Calculated properties

Task: estimate the r²SCAN+U result for Cs2VO3 (space group Cmcm).
Answer: net magnetic moment μ 0.00 μ_B/atom

Task: estimate the GGA-PBE result for Cs4Rb3GdO5 (cesium rubidium gadolinium oxide) (space group R3).
Answer: net magnetic moment μ 0.54 μ_B/atom

Task: estimate the r²SCAN+rVV10 result for Cs3AuPb2Ge2 (cesium gold lead germanide) (space group Pmmn).
Answer: net magnetic moment μ 0.00 μ_B/atom

Task: estimate the r²SCAN result for Rb7Pd4O8 (space group C2/m).
Answer: net magnetic moment μ 0.05 μ_B/atom

Q: What does r²SCAN+U give for Li3NiF6 (lithium nickel fluoride) (space group P1) (remark: the magnetic order is undecided)?
A: The net magnetic moment μ is 0.10 μ_B/atom.

Q: What does GGA-PBE give for Ta3VO6 (tantalum vanadium oxide) (space group P1)?
A: The net magnetic moment μ is 0.00 μ_B/atom.

Q: What does r²SCAN give for Ti2TcOs intermetallic (space group Fm-3m)?
A: The net magnetic moment μ is 0.00 μ_B/atom.

Task: estimate the GGA-PBE result for cubic perovskite CsCaBr3 (space group Pm-3m).
Answer: net magnetic moment μ 0.00 μ_B/atom

Q: What does r²SCAN+rVV10 give for CsCd2Se3 (cesium cadmium selenide) (space group C2)?
A: The net magnetic moment μ is 0.00 μ_B/atom.

Q: What does r²SCAN give for Lu3Ni2 intermetallic (space group R-3)?
A: The net magnetic moment μ is 0.00 μ_B/atom.

Q: What does HSE give for Sr2TaMoO6 (strontium tantalum molybdenum oxide) (space group I4/m)?
A: The net magnetic moment μ is 0.00 μ_B/atom.

Q: What does r²SCAN give for Ni3S2 (nickel sulfide) (space group Pc)?
A: The net magnetic moment μ is 0.00 μ_B/atom.

Q: What does r²SCAN+U give for FeLiSi2O6 (space group P-4)?
A: The net magnetic moment μ is 0.00 μ_B/atom.

Q: What does r²SCAN+rVV10 give for K2MnSnTe4 (potassium manganese tin telluride) (space group I-42m)?
A: The net magnetic moment μ is 0.00 μ_B/atom.

Task: estimate the r²SCAN result for LaW2C2 (lanthanum tungsten carbide) (space group I4/mmm).
Answer: net magnetic moment μ 0.00 μ_B/atom

Q: What does r²SCAN+rVV10 give for BaSrGa6Te8 (barium strontium gallium telluride) (space group R-3m)?
A: The net magnetic moment μ is 0.00 μ_B/atom.

Task: estimate the GGA-PBE result for Ruddlesden-Popper Sr2TiO4 (space group I4/mmm).
Answer: net magnetic moment μ 0.00 μ_B/atom

Q: What does HSE06+D3 give for NaCdCl3 (space group R-3m)?
A: The net magnetic moment μ is 0.00 μ_B/atom.

Task: estimate the r²SCAN result for Co3PtO6 (cobalt platinum oxide) (space group R3).
Answer: net magnetic moment μ 0.70 μ_B/atom

Task: estimate the r²SCAN result for Lu2BeO4 (lutetium beryllium oxide) (space group P21).
Answer: net magnetic moment μ 0.00 μ_B/atom

Q: What does r²SCAN give for HfPdAl intermetallic (space group P63/mmc)?
A: The net magnetic moment μ is 0.00 μ_B/atom.

Q: What does r²SCAN+rVV10 give for Li4SnS4 (lithium tin sulfide) (space group I-42m)?
A: The net magnetic moment μ is 0.00 μ_B/atom.

Task: estimate the r²SCAN result for NaVWO6 (sodium vanadium tungsten oxide) (space group P-1).
Answer: net magnetic moment μ 0.00 μ_B/atom

Task: estimate the r²SCAN+D4 result for C5H10PN (space group P1).
Answer: net magnetic moment μ 0.00 μ_B/atom